Simulation summary

| formula | space group | system | theory | remark | result |
|---|---|---|---|---|---|
| TeSe5 | C2 | P on Se's site, site 2b at 0 0.95 0.5, in the growth that favours it most | r2SCAN+rVV10 with HSE06 band edges | - | formation energy with Fermi level at valence band top (charge -1) 1.48 eV |
| BaAgTeF | P4/nmm | La atom occupying a Ba lattice site, optimal growth conditions for forming the defect | r2SCAN+rVV10 with HSE06 band edges | further charges may be stable | formation energy with Fermi level at valence band top (charge +1) -0.58 eV; formation energy with Fermi level at valence band top (charge -1) 3.86 eV |
| CsSm(CO3)2 | C2/c | Cs vacancy, in the growth that favours it most | r2SCAN with HSE06 band edges | further charges may be stable | formation energy with Fermi level at valence band top (charge 0) 1.51 eV; formation energy with Fermi level at valence band top (charge -1) 3.02 eV |
| Ca₂CuZn₂P₃ | P6₃/mmc | vacant Cu site, optimal growth conditions for forming the defect | r2SCAN with HSE06 band edges | - | formation energy with Fermi level at valence band top (charge +1) 0.42 eV; formation energy with Fermi level at valence band top (charge 0) 0.20 eV; formation energy with Fermi level at valence band top (charge -1) 0.26 eV |
| orthorhombic La₂TiO₅ | - | Zr atom occupying a La lattice site, 4c site (0.14, 0.25, 0.56), most favorable growth conditions for this defect | r2SCAN with HSE06 band edges | further charges may be stable | formation energy with Fermi level at valence band top (charge +1) -2.94 eV |
| KScO₂ | R-3m | vacant O site, optimal growth conditions for forming the defect | r2SCAN with HSE06 band edges | further charges may be stable | formation energy with Fermi level at valence band top (charge +2) -4.65 eV; formation energy with Fermi level at valence band top (charge +1) -1.88 eV; formation energy with Fermi level at valence band top (charge 0) 2.30 eV |
| K₃PaSn₂S₆ | C2/m | N atom occupying a S lattice site, Wyckoff position 4i (0.26, 0, 0.71), at the chemical potential limit that most favours the defect | r2SCAN+rVV10 with HSE06 band edges | - | formation energy with Fermi level at valence band top (charge +1) 3.06 eV; formation energy with Fermi level at valence band top (charge 0) 2.50 eV; formation energy with Fermi level at valence band top (charge -1) 2.52 eV |
| Ba₂MgGa₂P₄ | C2/m | Ga-on-Mg antisite defect, optimal growth conditions for forming the defect | r2SCAN with HSE06 band edges | - | formation energy with Fermi level at valence band top (charge +1) 0.18 eV; formation energy with Fermi level at valence band top (charge 0) 1.09 eV; formation energy with Fermi level at valence band top (charge -1) 2.46 eV |
| GaAl3O6 | R-3 | Si on Ga's site, in the growth that favours it most | r2SCAN with HSE06 band edges | - | formation energy with Fermi level at valence band top (charge +1) -2.78 eV; formation energy with Fermi level at valence band top (charge -1) 10.18 eV |
| GaSe | C2/m | N on Se's site, site 4i at 0.34 0 0.32, in the growth that favours it most | r2SCAN+rVV10 with HSE06 band edges | - | formation energy with Fermi level at valence band top (charge +1) 2.62 eV; formation energy with Fermi level at valence band top (charge 0) 2.19 eV; formation energy with Fermi level at valence band top (charge -1) 2.78 eV |
| ZnAu2F8 | P21/c | S on F's site, site 4e at 0.44 0.7 0.28, in the growth that favours it most | r2SCAN with HSE06 band edges | - | formation energy with Fermi level at valence band top (charge +2) 3.23 eV; formation energy with Fermi level at valence band top (charge +1) 3.42 eV; formation energy with Fermi level at valence band top (charge 0) 5.10 eV; formation energy with Fermi level at valence band top (charge -1) 8.37 eV |
| Bi₇Nb₃O₁₈ | P1 | native O interstitial, optimal growth conditions for forming the defect | r2SCAN with HSE06 band edges | further charges may be stable | formation energy with Fermi level at valence band top (charge 0) 2.18 eV; formation energy with Fermi level at valence band top (charge -2) 3.97 eV |